formula, space group, system, functional, remark, result
ZrN, No. 225, "vacancy-mediated Be diffusion, occupying the Zr lattice site, associated with a missing Zr atom", optB86b-vdW on r2SCAN geometries, the same calculation in r2SCAN missed its lab check, activation energy of diffusion at a fixed vacancy concentration 2.96 eV
(111) surface of CdF2, -, "reaction Cd* + TMEDA(g) → Cd(TMEDA)* (TMEDA = tetramethylethylenediamine) at a top Cd atom (originally bonded to 7 F), cell area 1.50 nm²", r2SCAN+rVV10, not checked against measurements, reaction energy of the ligand's uptake -1.58 eV
a single Cu adatom on two layers of pseudomorphic Co on Rh(111), -, -, PBEsol, "the adatom is metastable, as it's lower once it enters or rearranges the surface; the added element's arrangement is assumed", energy change when the adatom swaps with a surface atom 0.190 eV
amorphous In-Ga-Zn-O (In:Ga:Zn = 1:3:2), -, "O atom (bonded to 3 Ga; 3.94 Å from the defect) at interstitial H (charge +1; as a hydroxyl; nearest metals Zn at 2.3 Å, Ga at 2.3 Å, Zn at 2.8 Å, Ga at 2.9 Å and Ga at 3.0 Å)", HSE06 on r2SCAN geometries, such values missed their lab check; a learned potential made the glass; includes a lasting rearrangement of the glass, electric quadrupole coupling constant C_Q of the O-17 nucleus 6.59 MHz
In_S in free-standing monolayer 1T-HfS2, -, -, HSE06, such values missed their lab check, transition level ε(2+/+) measured from the VBM 1.26 eV; transition level ε(2+/+) measured down from the CBM 0.92 eV; CTL (+2/+1) w.r.t. vacuum -5.79 eV
N diffusion along the (10-11)[1-210] symmetric tilt grain boundary in hcp Ti, -, -, PBEsol, the same calculation in r2SCAN missed its lab check, interstitial N migration energy along [1-210] 2.06 eV; interstitial N migration energy along [10-1-2] 2.36 eV
beta-Ga2O3, C2/m, "Li on Ga's site next to Li on Ga's site, charge 0, on the Ga site with 4 O at 1.84 to 1.87 Å, atom: O with 1 O at 1.50 Å, 2 Ga at 1.96 to 2.14 Å and 1 Li at 2.05 Å, 2.1 Å from the defect", PBEsol ΔSCF on r2SCAN geometries, "such values missed their lab check; less sure, as charge may have moved towards the hole", O 1s binding energy shift with respect to the corresponding site in the pristine bulk 2.05 eV; O 1s core-level binding energy shift relative to the average over O sites in the perfect crystal 2.16 eV
the reaction AlCpCl* → Al(Cp)* + Cl* on Al-terminated Ni2Al3(10-11), -, -, r2SCAN+rVV10//rev-vdW-DF2, the same calculation in rev-vdW-DF2 missed its lab check; the saddle has no imaginary mode on a rigid slab; the saddle is mainly another motion than the bond's breaking, activation barrier relative to the adsorbed reactant 0.21 eV
amorphous In-Ga-Zn-O (In:Ga:Zn = 1:4:1), -, "O atom (bonded to 2 Ga and 1 Zn; 3.36 Å from the defect) at interstitial H (charge -1; as H on metal; nearest metals In at 1.8 Å, In at 3.0 Å, Ga at 3.1 Å, Ga at 3.2 Å and Ga at 3.2 Å)", r2SCAN, such values missed their lab check; a learned potential made the glass; usually not the lowest form at this charge; includes a lasting rearrangement of the glass, electric quadrupole coupling constant C_Q of the O-17 nucleus 2.18 MHz; EFG asymmetry parameter η 0.27
bare Ag(111), -, "gain peak (mostly the antisymmetric C-H stretch of CH3 bonded to Si) in the infrared difference spectrum (after less before, reacting groups only, field normal to the surface, 20 cm-1 line width) of the step SiMe3(NMe2) → SiMe3* + NMe2*, 1.2 nm² cell", r2SCAN+rVV10, not checked against measurements; the product may have lower forms, ΔI_IR gained per cell (equal-height single line) 20 km/mol
unfunctionalized GaN(10-10), -, "ordered monolayer of the thiol C6H6S (R-SH → RS* + H*, R = phenyl, H* on a surface anion), grafting density 4.06 molecules/nm², 2 per simulation cell", r2SCAN+rVV10 on rev-vdW-DF2 geometries, not checked against measurements, "average reaction energy per adsorbate (uncoated surface and gas as reference, negative = favourable) -3.17 eV"
bare (001) surface of monoclinic ZrO2, -, "etch step SF6(g) → F (on 2 Zr) + SF5 (on 1 O and 1 Zr) (SF6 breaking its S-F bond), cell area 1.07 nm²", RPBE//r2SCAN+rVV10, "not checked against measurements; the surface is metastable, as it has a lower form", ΔE_ads before reaction (negative if bound) 0.38 eV; reaction energy from the separated reactants to the product -1.59 eV
Cu2O, No. 224, "interstitial Ni diffusion, path: the lowest for long-range travel, charge +1", r2SCAN, a doubtful electronic state; not checked against measurements, barrier height for migration 0.57 eV
"β-Si3N4(0001) (NH2: 6.0/nm², NH: 6.0/nm²)", -, "reaction Si-N-H* + WF6 → Si-N-WF5* + HF (next cycle's ligand exchange; following N-H* + SiCl4 → N-SiCl3* + HCl and then N-SiCl3* + NH3 → N-SiCl2(NH2)* + HCl and then N-SiCl2(NH2)* + NH3 → N-SiCl(NH2)2* + HCl and then N-SiCl(NH2)2* + NH3 → N-Si(NH2)3* + HCl; the grafted Si is bonded to one NH of the surface), simulation cell of area 1.50 nm²", transition-state theory on HSE06-D3(BJ)//r2SCAN+rVV10, r2SCAN+rVV10 missed its lab check on barriers, log10 of the reaction rate per free site (s⁻¹) from the gas phase at 1 Torr and 100 °C -1.2; log10 of the reaction rate per free site (s⁻¹) from the gas phase at 1 Torr and 200 °C -1.1; log10 of the reaction rate per free site (s⁻¹) from the gas phase at 1 Torr and 300 °C -0.9; log10 of the reaction rate per free site (s⁻¹) from the gas phase at 1 Torr and 400 °C -0.9; log10 of the rate constant (s⁻¹) for reaction from the adsorbed state at 100 °C -0.2; log10 of the rate constant (s⁻¹) for reaction from the adsorbed state at 200 °C 2.6
otherwise saturated H/Si(001)-(2×1) surface, -, "reaction CH3* + H* → CH4(g) (recombinative desorption) at facing atoms of two dimer rows (Si-CH3 and Ge-H), simulation cell of area 2.36 nm²", r2SCAN+rVV10, "its k-points omit Γ, so the gap may be too wide", "lowest unoccupied eigenvalue of the final-state slab (E_vac = 0, any gas-phase product removed) -4.10 eV"
(001) surface of SnF4, -, "reaction Sn(C2H5)* + 3 F* → Sn vacancy + SnF3(C2H5)(g) at a top Sn atom (originally bonded to 6 F), cell area 1.65 nm²", ωB97M-V//r2SCAN+rVV10, not checked against measurements, ΔE_des of the etch product 4.61 eV
"Si(110), with one H on each top Si atom, then modified (added HCl: 1.6 per nm²)", -, "recoil ejection of Cl from the surface, kick along the outward normal to the Cl atom, which has 1 Cl-Si bond to the surface and is outermost, 1.25 nm² cell at 0 K, one trajectory after a recoil of 4.276 eV, the departing fragment being the kicked atoms with any ligands that hung on them, less any that have broken away", r2SCAN molecular dynamics, -, rise of the departing fragment at 10.64 fs 0.50 angstrom; rise of the departing fragment at 23.34 fs 1.02 angstrom; rise of the departing fragment at 38.74 fs 1.52 angstrom; rise of the departing fragment at 69.54 fs 2.01 angstrom; rise of the departing fragment at 98.14 fs 2.50 angstrom; rise of the departing fragment at 159.74 fs 3.00 angstrom
wurtzite AlN with Li on 8.33% of the cation sites and Ti on 16.7% of the cation sites, -, "stress-free, one quasi-random Al36Ti8Li4N48 cell, lowest unconstrained path found for polarization reversal in 48 formula units", r2SCAN, not checked against measurements, ferroelectric switching energy barrier 62.8 meV per formula unit
rutile (TiO2), -, "vanadium-for-Ti substitution, charge -1, spin 1, about D2h symmetry, nucleus: O with 2 Ti at 1.89 to 1.92 Å and 1 V at 2.01 Å, 2.01 Å from the atom with the most spin, mean of 4 alike", r2SCAN on HSE06 geometries, -, ¹⁷O nuclear quadrupole coupling e²Qq/h 1.36 MHz; ∫(ρ↑ − ρ↓) dV over the atom's Voronoi cell 0.015 electrons
a-Al2O3 functionalized with OH at 7.2 groups/nm², -, "O atom (bonded to C and Ti, and to Al of the surface; O-C 1.45 Å, O-Ti 1.95 Å, O-surface Al 1.84 Å) of intact adsorbed Ti(OiPr)4, coverage = 0.45/nm2", HSE06 ΔSCF on r2SCAN+rVV10 geometries, "its lab check passed, but had no case like this; one small patch, and a learned potential made the glass; the surface is metastable, as it has a lower form; a bond of the surface opens", "O 1s core ionization energy (relative to the vacuum level of the surface with no adsorbate, calibrated using one experimental peak) 537.46 eV; O 1s binding energy shift relative to the substrate peak 1.47 eV"
InGaZnO4, No. 10, "Li–Zn complex (Li_Zn–Zn_Ga), Ga and Zn ordered in rows, charge -1, spin 1/2, about C1 symmetry, nucleus: O with 2 Ga at 1.85 to 1.90 Å and 1 Zn at 1.99 Å, 2.83 Å from the atom with the most spin", PBEsol on HSE06 geometries, -, isotropic hyperfine parameter a for ¹⁷O -2.55 MHz; anisotropic ¹⁷O hyperfine coupling constant b (A∥ = a + 2b) -7.37 MHz; ¹⁷O nuclear quadrupole coupling e²Qq/h 5.46 MHz; ∫(ρ↑ − ρ↓) dV over the atom's Voronoi cell 0.043 electrons
CsCl-type NiAl Σ3 (111)[1-10] symmetric tilt boundary with Sn replacing Al, -, boundary loaded with 1.76 solute atoms per nm², r2SCAN, -, minimum Sn–Ni separation 2.65 angstrom; minimum Sn–Al separation 3.00 angstrom; q_Bader(Sn solute) 0.24 e; normal expansion relative to the clean grain boundary 0.09 angstrom
GeS2 with an amorphous structure, -, "reaction S-S + CH3OH → S-OCH3 + H-S of one molecule with one S-S bond, at one 2.05 Å bond picked as typical, with the attacked S bonded to 1 S and 1 Ge, and the leaving S to 1 S and 1 Ge at an angle of 101° to the bond, before the molecule comes", r2SCAN+rVV10, a learned potential made the glass, net Bader charge of the sulfur atom under attack -0.32 e; Bader charge q(S) of the leaving atom -0.31 e
the reaction Co(CO)3(NO)* → Co(CO)3* + NO* on Si-terminated CoSi2(111) precovered with 5.4 CH3 per nm², -, 1.12 nm² cell, harmonic transition-state theory on r2SCAN+rVV10//rev-vdW-DF2, "the same calculation in rev-vdW-DF2 missed its lab check on clean surfaces' barriers; the surface itself rearranges; any barrier to entering the layer is left out; may be too fast, as any rise to the separated fragments isn't counted", "log10 of the reactive sticking coefficient at 300 °C, neglecting site blocking by the layer 0.0"